Computed values

PBEsol gives Si: the Si(001) surface with 1 Br, 1 P and 1 Si added, structure 0e2a53 a total energy change from the initial state of -1.42 eV.